{"formula": "Ge2 Si1 Sn1", "sg": "#6", "case": "v_Ge⁰ defect (site 6 of 6), 24-atom simulation cell, with respect to the elemental phases", "xc": "GGA-PBEsol", "energy of formation [eV]": 1.46}
{"formula": "Al1 In3 P4", "sg": "#215", "case": "Al_In⁰ defect, 32-atom simulation cell, with respect to the elemental phases", "xc": "PET-OMat-S (machine-learned potential)", "energy of formation [eV]": -0.73}
{"formula": "La1 Pt4 Si4 Y1", "sg": "#65", "case": "Si_Pt⁰ defect (site 1 of 2), 30-atom simulation cell, with respect to the elemental phases", "xc": "GGA-PBEsol", "energy of formation [eV]": 1.08}
{"formula": "zirconium silicon sulfide", "sg": "#129", "case": "v_Zr⁰ defect, 24-atom simulation cell, with respect to the elemental phases", "xc": "revPBE", "remark": "doubtful: it includes the strain energy of another functional's geometry", "energy of formation [eV]": 4.17}
{"formula": "As1 Nb2 P1", "sg": "#44", "case": "v_As⁰ defect, biaxially strained by -0.75% in the (001) plane (tetragonal {001}), cell of 36 atoms, relative to the elemental phases", "xc": "GGA-PBEsol", "energy of formation [eV]": 3.92}
{"formula": "B2 N1 P1", "sg": "#156", "case": "v_B⁰ defect (3-fold site), 36-atom simulation cell, with respect to the elemental phases", "xc": "GGA-PBEsol", "remark": "doubtful", "energy of formation [eV]": 0.19}
{"formula": "Ge1 O4 Ti1", "sg": "#65", "case": "v_Ti⁰ defect, 24-atom simulation cell, with respect to the elemental phases", "xc": "GGA-PBE", "remark": "doubtful: it includes the strain energy of another functional's geometry", "energy of formation [eV]": 14.46}
{"formula": "S2 W1 Zr1", "sg": "#25", "case": "Zr_W⁰ defect, 32-atom simulation cell, with respect to the elemental phases", "xc": "revPBE", "remark": "doubtful: it includes the strain energy of another functional's geometry", "energy of formation [eV]": -3.40}
{"formula": "In1 Li3", "sg": "#139", "case": "v_Li⁰ defect (site 1 of 2), lithium-rich, 32 atoms/cell", "xc": "r²SCAN", "energy of formation [eV]": 1.10}
{"formula": "Nb1 S1 Se1", "sg": "#6", "case": "H_i⁰ defect, 36-atom simulation cell, with respect to the elemental phases", "xc": "r²SCAN", "remark": "doubtful: it includes the strain energy of another functional's geometry", "energy of formation [eV]": -0.53}
{"formula": "Ge2 Pd2 Sr1", "sg": "#139", "case": "Pd_Ge⁰ defect, 25-atom simulation cell, with respect to the elemental phases", "xc": "PET-OMAD-S (machine-learned potential)", "energy of formation [eV]": 0.65}
{"formula": "Ge6 Si1 Sn5", "sg": "#157", "case": "v_Sn⁰ defect (site 2 of 2), 36-atom simulation cell, with respect to the elemental phases", "xc": "GGA-PBEsol", "remark": "doubtful", "energy of formation [eV]": 1.67}
{"formula": "N2 S1 Zr2", "sg": "#194", "case": "v_N⁰ defect, 30-atom simulation cell, with respect to the elemental phases", "xc": "GGA-PBEsol", "energy of formation [eV]": 3.01}
{"formula": "VNbCN", "sg": "P3m1", "case": "neutral Nb vacancy, under -1.5% of biaxial strain in the (0001) plane, 36-atom cell, from the pure elements", "xc": "GGA-PBEsol", "energy of formation [eV]": 3.36}
{"formula": "TlBiS2", "sg": "R-3m", "case": "neutral S-on-Bi antisite, 28-atom cell, from the pure elements", "xc": "GGA-PBE", "remark": "doubtful", "energy of formation [eV]": 3.04}
{"formula": "Sb4 Se3 Te3", "sg": "#2", "case": "Te_Sb⁰ defect (next to 4 Se and 2 Te), 30-atom simulation cell, with respect to the elemental phases", "xc": "PET-OMAD-S (machine-learned potential)", "energy of formation [eV]": 0.86}